| crystal | symmetry | functional | result |
|---|---|---|---|
| double perovskite MoCrCa$_{2}$O$_{6}$ | - | r²SCAN+U | E$_{f}$ -2.73 eV atom⁻¹ |
| NpCrRa$_{2}$O$_{6}$ | Fm-3m, #225 | r²SCAN+U | depth of the opposite-spin VBM below the overall VBM 0.57 eV; opposite-spin conduction band edge above the CBM 0.74 eV |
| AgPtF6 | C2/m | r2SCAN meta-GGA | hole effective mass at 16° from the a axis 2.2 m_0; hole effective mass along b 6.1 m_0; hole effective mass at 16° from the normal to the ab plane 9.6 m_0 |
| ZnLaC | C2/m, #12 | r2SCAN meta-GGA | elastic stiffness C11 108 GPa; elastic stiffness C12 70.2 GPa; elastic stiffness C13 53.3 GPa; elastic stiffness C22 94.4 GPa; elastic stiffness C23 44.4 GPa; elastic stiffness C33 71.7 GPa |
| Rh$_{2}$Sc$_{3}$Si$_{4}$ | C2/m, #12 | r2SCAN meta-GGA | E$_{f}$ -0.98 eV atom⁻¹ |
| SnNbRu$_{2}$ | I4/mmm, #139 | r2SCAN meta-GGA | interband ε$_{2}$ at 3 eV 37; interband ε$_{2}$ at 5 eV 13 |
| ZnCuMg$_{2}$ | Cmcm, #63 | r2SCAN meta-GGA | principal EFG component V$_{zz}$ at the Mg site -0.68 ×10²¹ V/m²; η of the EFG at Mg 0.44; Mg quadrupolar coupling magnitude 3.28 MHz; position of the highest-frequency peak in the magnesium NQR spectrum 0.951 MHz; principal EFG component V$_{zz}$ at the Cu site -3.69 ×10²¹ V/m²; η of the EFG at Cu 0.76 |
| YAgNa$_{2}$Cl$_{6}$ | R3, #146 | r²SCAN+rVV10 | Y–Cl nearest-neighbor distance 2.62 Å; Ag–Cl nearest-neighbor distance 2.67 Å; Na–Cl nearest-neighbor distance 2.72 Å |
| Pt$_{6}$WMg | Fm-3m, #225 | r2SCAN meta-GGA | mean Bader effective charge Q$_{B}$ of Mg 1.67 e; mean Bader effective charge Q$_{B}$ of W 1.33 e; mean Bader effective charge Q$_{B}$ of Pt -0.50 e |
| AuRuTa | I4mm, #107 | r2SCAN meta-GGA | B/G 2.84; longitudinal speed of sound 4.51 km/s; transverse elastic wave velocity v$_{t}$ 2.21 km/s; mean sound speed 2.48 km/s; Θ$_{D}$ 291 K; κ$_{min}$ 0.77 W/(m K) |
| Al$_{3}$PtLa$_{3}$Ge$_{2}$ | P-62m, #189 | r2SCAN meta-GGA | unscreened intraband plasma energy 2.71 eV; lowest unscreened intraband plasma energy over electric-field directions 2.61 eV; lowest plasmon energy 13.89 eV; solar absorptance of an opaque sample 48 %; fraction of daylight transmitted by a 10-nm-thick film 19 %; hyperbolic bandwidth 0.00 eV |
| SnRh$_{5}$YP$_{2}$ | P4/mmm, #123 | r2SCAN meta-GGA | Rh–P nearest-neighbor distance 2.29 Å; Rh–Sn nearest-neighbor distance 2.84 Å; Y–Rh nearest-neighbor distance 3.04 Å |
| Ta$_{4}$ScC$_{5}$ | R-3m, #166 | r2SCAN meta-GGA | principal EFG component V$_{zz}$ at the Sc site 0.36 ×10²¹ V/m²; η of the EFG at Sc 0.00; Sc quadrupolar coupling magnitude 1.92 MHz; position of the highest-frequency peak in the scandium NQR spectrum 0.411 MHz |
| CdSrSi | P6$_{3}$/mmc, #194 | r2SCAN meta-GGA | lightness (L*) 79; redness (a*) 0.00; CIELAB yellow-blue coordinate b* 10; CIELAB chroma 10 |
| ordered Ba0.5Ca0.5SnO3 | No. 31 | r²SCAN shifted to the HSE06 gap | photon energy at which the direct absorption coefficient reaches 1 μm⁻¹ 3.67 eV; calculated absorption threshold measured from the band-gap energy 0.32 eV; photon energy at which the direct absorption coefficient reaches 10 μm⁻¹ 4.49 eV; optical absorption coefficient for vertical transitions at a wavelength of 589 nm 0.00 per μm; ideal solar conversion efficiency of a 0.5 micron thick PV cell without phonon-assisted absorption 0.9 % |
| MgH$_{2}$Se$_{2}$O$_{8}$ | P2$_{1}$/c, #14 | r2SCAN meta-GGA | E$_{hull}$ 9 meV per atom; crystal binding energy relative to isolated atoms 3.77 eV atom⁻¹; density ρ 3.24 g/cm^3 |